PBE predicts that Ti₃VO₈ (#115) ([001] axis strained uniaxially by +0.8%) has a net magnetic moment μ of 0.08 μB per atom.

PW91 predicts that Bi2O2Se (I4/mmm) has a theoretical VBM–CBM gap of 0.52 eV.